crystal; space group; system; method; remark; result
TaNbC2 (11-20); R-3m; film 7.9 angstroms in thickness; PBE; -; work function Φ 4.0 eV
In5As3Sb2; R3m; -; MACE-MPA-0+D3(BJ) (machine-learned potential); -; C44 14.92 GPa
C11b tungsten disilicide; -; vanadium on the tungsten site, -2.4% biaxial strain in the (001) plane, 1/9 doping; RPBE; -; N(E) within ~0.4 eV of EF 0.178 states/eV per atom
ilmenite-type MnNiO3 (0001); R-3; film 4.6 angstroms in thickness; PBEsol; "not the ground state; doubtful"; net spin moment 1.0 μB per atom
CdSe2O5 (0 0 1); C2/c; film 13.1 angstroms in thickness; PBEsol; -; surface formation energy 0.2 J/m^2
zinc tin antimonide (1 1 0); I-42d; film 6.7 angstroms in thickness; optB88-vdW; -; work function Φ 4.7 eV
ZrTiPt2Si4; Pm; neutral vacant zirconium site (Va_Zr), supercell size: 32 atoms; r2SCAN; doubtful: the average over energy may be far from the value at the Fermi level itself, and can even change the other way; N(E) within ~0.4 eV of EF 0.391 states/eV per atom
Mg3ZnIn2 (0 1 0); P-62m; film 19.9 angstroms in thickness; r2SCAN; -; work function Φ 3.7 eV